DFT results

At the r²SCAN level, a defect pair of an O vacancy and H in an interstitial position in cubic Y2O3 (charge -1, atom: Y with 5 O at 2.25 to 2.36 Å and 1 H at 2.28 Å, 2.3 Å from the defect) (remark: leaves out electrons in basins with no nucleus) shows a ground-state Bader charge of Y of 2.05 e and a Bader charge difference Δq of Y (defective minus pristine crystal) of -0.16 e. According to harmonic transition-state theory on r²SCAN+rVV10//rev-vdW-DF2, the reaction Al(CH3)Cl2* → Al(CH3)Cl* + Cl* on Mo(110) (remark: the same calculation in rev-vdW-DF2 missed its lab check on barriers; a pose with a barely broken bond is lower; no saddle, as the path falls straight to the products; a reactant or product has no intact minimum; further bonds break past the saddle) has a common logarithm of the rate constant of the back reaction in s⁻¹ per site, at 300 °C and unit coverages of 13.1. According to r²SCAN, an O atom (bonded to 2 In and 2 Zn; 3.27 Å from the defect) at interstitial H (charge -1; as H on metal; nearest metals In at 1.9 Å, In at 1.9 Å, Ga at 3.2 Å, Ga at 3.2 Å and Zn at 3.3 Å) in amorphous InGaZnO4 of low density (4.75 g/cm³) (remark: not checked against measurements; a learned potential made the glass; usually not the lowest form at this charge; includes a lasting rearrangement of the glass; without the cell's charged background, about 0.2 eV higher per unit of positive charge; with the core hole its sign may differ) has an initial-state O 1s core-level binding energy shift relative to the O average in the defect-free film of -0.61 eV and an initial-state contribution to the O 1s binding energy shift, referenced to the same atom with no defect present of -0.35 eV. According to ωB97M-V//ωB97X-D3(BJ), the dissociation of TeBr⁻ into Te⁻ and Br in the gas phase (remark: not checked against measurements) has a dissociation energy at 0 K of 2.56 eV. According to DD-r²SCAN, a defect pair of a substitutional Al impurity at the Ge site and H in an interstitial position in rutile GeO2 (energetically preferred configuration in each charge state) (remark: not checked against measurements) has a V_rel (q = 0) of 2.1 Å^3, a formation energy sensitivity to equibiaxial tensile strain in the (001) plane for the defect with charge 0, ∂E_form/∂ε of -68 meV/%, a strain sensitivity of the defect formation energy under [100] uniaxial tensile stress, signed minimum over orientations (q = 0) of -54 meV/% and a strain sensitivity of the defect formation energy under [100] uniaxial tensile stress, signed maximum over orientations (q = 0) of 19 meV/%. At the r²SCAN level, a Ga atom (neighbours O at 1.79, 1.84 and 1.85 Å; H at 1.60 Å; nearest metal Ga at 2.83 Å; 1.6 Å from the defect) at interstitial H (charge -1; as H on metal; nearest metals Ga at 1.6 Å, Zn at 1.8 Å, Ga at 2.9 Å, Ga at 3.2 Å and Zn at 3.2 Å) in a-GaZnO (Ga:Zn = 2:1) (remark: such values missed their lab check; a learned potential made the glass; usually not the lowest form at this charge; includes a lasting rearrangement of the glass) shows a ⁷¹Ga quadrupole coupling constant (C_Q) of -9.8 MHz and an EFG tensor asymmetry of 0.55. At the rev-vdW-DF2//r²SCAN+rVV10 level, BCl3/r-SnO2(110) (clean) (coverage 0.78 per nm², reacted: split into BCl2 (on O and Sn) and Cl (on Sn), 1 B-Cl bond opened) (remark: not checked against measurements; depends on the slab's thickness; other products may be lower) shows an adsorption energy with surface reaction, referenced to the gas-phase molecule (exothermic negative) of -2.71 eV. According to TASK on r²SCAN+rVV10 geometries, 2H-MoSe2 (P63/mmc) with Br on 6.25% of the Se sites (2.0×10²¹ cm⁻³) (bulk layered crystal, periodic array of neutral dopants, at the undoped r2SCAN+rVV10 lattice, no spin-orbit coupling) (remark: not checked against measurements; its carriers are neither clearly free nor bound) has a valence-band shift ΔE_v relative to the undoped crystal, aligned at the host cores of -0.054 eV, an unfolded weight at the valence band edge E_v of 97 %, a projection of the VBM state onto Br of 0.4 % and an energy of the minority-spin valence band edge relative to the majority-spin edge of 0.084 eV. According to RPBE//rev-vdW-DF2, the deposition of MoSi2(s) from MoBr4(g) and 4/3 Si3H8(g), releasing 2 SiBr2(g) and 16/3 H2(g) (remark: this method missed its lab check, putting depositions too far uphill) has an E_elec(products) − E_elec(reactants) of -0.89 eV, a Gibbs reaction energy at 200 °C, all gases at 1 bar each of -3.69 eV, a Gibbs reaction energy at 300 °C, all gases at 1 bar each of -4.21 eV and a Gibbs reaction energy at 400 °C, all gases at 1 bar each of -4.73 eV. According to r²SCAN+rVV10, the short-circuited Al/BaTiO3/Al heterostructure (tetragonal P4mm film, all layers (001)-oriented) (16 cation planes thick, ending in TiO2 below and BaO above, fcc Al strained to fit the film, abrupt single-domain model, polarized away from the top interface) (remark: not checked against measurements; an electrode reconstructed) has a relative change in out-of-plane lattice spacing from bulk to film center at the same in-plane lattice of -0.4 %. At the rev-vdW-DF2//r²SCAN+rVV10 level, the reaction O-H* + RuO4 → O-RuO3(OH)* on amorphous Al2O3 with 7.2 OH per nm² (1.11 nm² cell) (remark: not checked against measurements; one patch of a glass that a learned potential made; other bonds change too; the slab has a lower form) shows a reaction energy from the separated reactants to the adsorbed products of 0.13 eV. At the LAK level, W (remark: not checked against measurements) shows a Fermi surface area (both spin channels included) of 30.1 Å⁻², a ⟨v_F⟩ of 10.5 ×10⁵ m/s and a N(E_F) of 0.322 states/(eV atom). At the r²SCAN+rVV10//rev-vdW-DF2 level, CH3C(O)2CC(CH2)O(a) → CH3C(O)O(a) + CH2C(C)O(a) on the rhodium (211) surface (remark: not checked against measurements; the slab's lower magnetic state isn't used) shows an energy of reaction with all species adsorbed separately of -1.38 eV. According to PBEsol + Boltzmann transport with a constant mean free path, Li2CuAs (P6_3/mmc, #194) (r2SCAN-relaxed structure) (remark: not checked against measurements) has a transverse orbital magnetoresistance Δρ/ρ at Bλ = 100 T nm (averaged over three axes) of 2.9 %, a transverse orbital magnetoresistance Δρ/ρ at Bλ = 1000 T nm (averaged over three axes) of 60 %, a relative resistivity change from orbital motion in a longitudinal magnetic field, averaged over three axes at Bℓ = 100 T nm of 0.16 % and a relative resistivity change from orbital motion in a longitudinal magnetic field, averaged over three axes at Bℓ = 1000 T nm of 2.9 %. According to r²SCAN ΔSCF on r²SCAN+rVV10 geometries, a C atom (in C5H2F6O2; bonded to 3 F and C; one of 2 alike) of reacted hexafluoroacetylacetone (enol) (turned into C6H5F6O2 (with CH3 from the slab, on Si)) on α-cristobalite SiO2(101) slab terminated by 2.4 Me3SiO and 2.4 OH groups per nm² of surface (coverage = 0.61/nm2) (remark: its lab check passed, but had no case like this; one of several forms of this termination; other products may be lower) has a C 1s core-electron binding energy (CEBE) from the adsorbate-free substrate's vacuum level on a scale anchored to one measured line of 297.24 eV. According to r²SCAN, an O vacancy near the interface of a HfO2 and SiO2 bilayer on Si(110), HfO2 outermost (1.0 Å into the amorphous SiO2 from interface 2, the first interface of SiO2 with HfO2, at a site bonded to 2 Hf + 1 Si, Fermi level at the VBM of Si, against O2 molecules) (remark: one site in one model; not checked against measurements) has a defect formation energy in charge state +1 of 6.05 eV and a defect formation energy in charge state 0 of 5.50 eV. At the HSE06 on r²SCAN+rVV10 geometries level, layered hexagonal (held flat) AlN with In on 4.17% of the cation sites (stress-free, one quasi-random Al46In2N48 cell) (remark: this method missed its lab check) shows a computed electronic band gap (counting any defect levels) of 4.40 eV. At the r²SCAN level, an O atom (bonded to 1 In and 3 Zn; 3.86 Å from the defect) at interstitial H (charge -1; as H on metal; nearest metals Zn at 1.9 Å, In at 2.0 Å, In at 2.2 Å, Zn at 3.2 Å and Ga at 3.3 Å) in a-InGaZnO (In:Ga:Zn = 5:1:6) (remark: not checked against measurements; a learned potential made the glass; usually not the lowest form at this charge; without the cell's charged background, about 0.2 eV higher per unit of positive charge; with the core hole its sign may differ) shows an initial-state O 1s core-level binding energy shift relative to the O average in the defect-free film of -0.16 eV and an initial-state contribution to the O 1s binding energy shift, referenced to the same atom with no defect present of -0.13 eV. At the HSE06 on r²SCAN+rVV10 geometries level, a free-standing (110) film of 10 cation layers cut from anatase (I41/amd) TiO2 (bare) (remark: not checked against measurements; the k-mesh can miss a band edge) shows a depth of the bulk conduction band minimum below the mean vacuum level of the two faces of 4.32 eV. At the r²SCAN level, Co_Sc substitution at the Σ5 (210)[001] STGB in Cu3Au-type Al3Sc (GB solute coverage = 0.89 atoms nm⁻²) (remark: not checked against measurements) shows a lowest segregation energy relative to the same kind of site in bulk Al3Sc (negative if bound) of -1.09 eV. At the ωB97M-V//ωB97X-D3(BJ) level, the gas-phase dissociation GaCl(PH3)⁺ → GaCl⁺ + PH3 (remark: not checked against measurements) shows a dissociation energy at 0 K of 1.67 eV. According to r²SCAN+rVV10, anatase TiO2 with 3 Sc for Ti and 1 interstitial Sc in 16 formula units (lowest arrangement found, stress-free, space group P1, the ideal anatase cell's axes a ≤ b) (remark: not checked against measurements) has an a-axis length of 3.836 Å, a lattice parameter b of 3.909 Å, a cell length c of 9.550 Å, a V/Z of 35.80 Å^3 and a maximum deviation of the cell angles from 90° of 0.1 deg. At the r²SCAN+rVV10//rev-vdW-DF2 level, the reaction cyclo[CH2CH2CH2CH2CH2CH]* → cyclo[CH2CH2CH2CH2CHCH]* + H* on Co(0001) (remark: the same calculation in rev-vdW-DF2 missed its lab check) shows an activation barrier relative to the adsorbed reactant of 0.27 eV. At the r²SCAN-D4//ωB97X-D3(BJ) level, gaseous InMe3(OMe2) (name: (dimethyl ether)trimethylindium) (remark: not checked against measurements; the ion is at best metastable; a dipole-bound anion wouldn't show in this basis) shows an EA (adiabatic, anion made up of loosely associated fragments) of 0.00 eV.